According to DFT-r2SCAN, a dilute Hf substitutional on Mo (Hf_Mo) in molybdenum monoboride (MoB) [I4_1/amd] has an E_sol at the solubility limit of 0.38 eV and a ΔV of 3.9 Å³ per solute atom. At the DFT-r2SCAN level, a dilute Cr dopant in yttrium hexaboride (YB6) [Pm-3m] (remark: it replaces Y) shows an E_sol at the solubility limit of 1.84 eV, a ΔV of 3.0 Å³ per solute atom and a solute magnetic moment of 3.7 Bohr magnetons. At the DFT-r2SCAN level, a dilute As dopant in B1 titanium carbide (remark: it replaces C) shows an E_sol at the solubility limit of 2.55 eV, a ΔV of 13.1 Å³ per solute atom and a vacancy–solute binding energy at the most strongly binding neighbor site of 0.11 eV. At the DFT-r2SCAN level, a dilute B substitutional on Si (B_Si) in palladosilicide (palladium silicide) shows an E_sol at the solubility limit of 0.57 eV and a ΔV of -7.6 Å³ per solute atom. At the DFT-r2SCAN level, a dilute Co solute in GdRu2SiC [Cmcm] (remark: it replaces Ru) shows an E_sol at the solubility limit of 0.07 eV and a ΔV of -4.6 Å³ per solute atom. According to DFT-r2SCAN, a dilute Si dopant in WCo7 [P-6m2] (remark: it replaces W) has an E_sol at the solubility limit of -0.55 eV and a ΔV of -2.7 Å³ per solute atom. According to DFT-r2SCAN, a dilute Sc dopant in Y3Rh [Pnma] (remark: it replaces Y) has an E_sol at the solubility limit of 0.16 eV and a ΔV of -6.4 Å³ per solute atom. According to r2SCAN+rVV10, a dilute Se dopant in 1T-titanium ditelluride [P-3m1] (remark: it replaces Te) has an E_sol at the solubility limit of 0.07 eV and a ΔV of -2.6 Å³ per solute atom. At the DFT-r2SCAN level, a dilute Si dopant in Nb3B2 [P4/mbm] (remark: it replaces B) shows an E_sol at the solubility limit of 0.88 eV and a ΔV of 8.4 Å³ per solute atom. At the DFT-r2SCAN level, a dilute Hf dopant in CaGa4 [C2/m] (remark: it replaces Ga) shows an E_sol at the solubility limit of 1.60 eV and a ΔV of 11.2 Å³ per solute atom. According to DFT-r2SCAN, a dilute Sb dopant in ordered TiGe0.5Si1.5 [C222_1] (remark: it replaces Ge) has an E_sol at the solubility limit of 0.72 eV and a ΔV of 7.2 Å³ per solute atom. At the DFT-r2SCAN level, a dilute S dopant in NiPd3Si4 [P2_1/m] (remark: it replaces Si) shows an E_sol at the solubility limit of 2.02 eV and a ΔV of 3.5 Å³ per solute atom. According to DFT-r2SCAN, a dilute B substitutional on Ge (B_Ge) in Sc5Ge3 [P6_3/mcm] has an E_sol at the solubility limit of 0.91 eV and a ΔV of -10.6 Å³ per solute atom. At the DFT-r2SCAN level, a dilute Si solute in Ni3Sn4 [C2/m] (remark: it replaces Sn) shows an E_sol at the solubility limit of 0.92 eV and a ΔV of -8.3 Å³ per solute atom. According to DFT-r2SCAN, a dilute Cu dopant in YMgAg [P-62m] (remark: it replaces Ag) has an E_sol at the solubility limit of 0.01 eV and a ΔV of -6.4 Å³ per solute atom. At the DFT-r2SCAN level, a dilute Hf dopant in YAg2Si2 [I4/mmm] (remark: it replaces Y) shows an E_sol at the solubility limit of 1.72 eV and a ΔV of -8.3 Å³ per solute atom. According to DFT-r2SCAN, a dilute Zr substitutional on Nb (Zr_Nb) in WC-type niobium nitride has an E_sol at the solubility limit of 0.99 eV and a ΔV of 2.5 Å³ per solute atom. According to DFT-r2SCAN, a dilute Y solute in TiW [Fd-3m] (remark: it replaces W) has an E_sol at the solubility limit of 2.14 eV and a ΔV of 12.2 Å³ per solute atom. According to DFT-r2SCAN, a dilute Sn dopant in D03-ordered Fe3Co (remark: it replaces Co) has an E_sol at the solubility limit of 0.77 eV and a ΔV of 8.9 Å³ per solute atom. At the DFT-r2SCAN level, a dilute Si dopant in LaB2C2 [P4/mbm] (remark: it replaces B) shows an E_sol at the solubility limit of 1.75 eV and a ΔV of 10.2 Å³ per solute atom. According to DFT-r2SCAN, a dilute Ti dopant in Cu3Sn [P6_3/mmc] (remark: it replaces Cu) has an E_sol at the solubility limit of 0.67 eV and a ΔV of 6.1 Å³ per solute atom. At the DFT-r2SCAN level, a dilute Ga dopant in scandium monogermanide (ScGe) [Cmcm] (remark: it replaces Ge) shows an E_sol at the solubility limit of 0.08 eV and a ΔV of 1.4 Å³ per solute atom. At the DFT-r2SCAN level, a dilute Ni solute in Sc2Ru5GaSi2 [P4/mbm] (remark: it replaces Ru) shows an E_sol at the solubility limit of 0.07 eV and a ΔV of -2.3 Å³ per solute atom. According to DFT-r2SCAN, a dilute Si dopant in V2B3 [Cmcm] (remark: it replaces V) has an E_sol at the solubility limit of 1.99 eV and a ΔV of -1.0 Å³ per solute atom. At the DFT-r2SCAN level, a dilute Mn solute in La2Rh3Au4 [Fmmm] (remark: it replaces Rh) shows an E_sol at the solubility limit of 0.30 eV, a ΔV of 0.8 Å³ per solute atom and a solute magnetic moment of 4.0 Bohr magnetons. At the DFT-r2SCAN level, a dilute C substitutional on B (C_B) in CaLaCo4B4 [P4/mmm] shows an E_sol at the solubility limit of 0.18 eV and a ΔV of -2.9 Å³ per solute atom. According to DFT-r2SCAN, a dilute Ta dopant in C49 titanium disilicide (remark: it replaces Ti) has an E_sol at the solubility limit of 0.48 eV and a ΔV of 1.6 Å³ per solute atom. According to DFT-r2SCAN, a dilute Si dopant in Nb5Te4 [I4/m] (remark: it replaces Te) has an E_sol at the solubility limit of 1.40 eV and a ΔV of -5.4 Å³ per solute atom. According to DFT-r2SCAN, a dilute Al dopant in NiRhP [P4/nmm] (remark: it replaces P) has an E_sol at the solubility limit of 0.65 eV and a ΔV of 2.6 Å³ per solute atom. At the DFT-r2SCAN level, a dilute Mn dopant in Mg5Pd2 [P6_3/mmc] (remark: it replaces Mg) shows an E_sol at the solubility limit of 0.20 eV, a ΔV of -3.2 Å³ per solute atom and a solute magnetic moment of 4.1 Bohr magnetons. At the DFT-r2SCAN level, a dilute Ni dopant in ThAuSi [P-6m2] (remark: it replaces Au) shows an E_sol at the solubility limit of 0.17 eV and a ΔV of -7.4 Å³ per solute atom. According to DFT-r2SCAN, a dilute Ge dopant in ω-tungsten diboride (remark: it replaces B) has an E_sol at the solubility limit of 2.83 eV and a ΔV of 9.3 Å³ per solute atom.